SevenNet-0 (machine-learned potential) predicts that Fe1 In1 Mn6 O2 in Fm-3m (-2.4% biaxial strain in the (001) plane) has a volume per atom of 16.2 Å3/atom.
DFT-PBEsol predicts that Al1 Hf1 Ni1 Pd1 in F-43m (on the lattice of HfPdAuAl) has a magnetization M of 0.00 μ_B/atom.
PET-OMat-S (machine-learned potential) gives ordered InAs$_{0.25}$Sb$_{0.75}$ in Pmm2 a volume per atom of 34.7 Å3/atom.
DFT-PBEsol gives Ag1 Ca1 Mg1 Sr1 in P2$_1$/m a theoretical energy gap of 0.00 eV.